DFT results

trigonal Te, substitutional nitrogen impurity (N_Te) | r2SCAN+rVV10 | dNN(N–Te) at q = -1 2.00 Å | distance of the N atom from the lattice site, charge -1 0.65 Å